Calculated properties

Q: What does r2SCAN+rVV10 with HSE06 band edges give for the rock-salt MgO(100)/monoclinic Bi2Se3O10(11-1) interface?
A: The VBO (MgO − Bi2Se3O10) is 1.09 eV.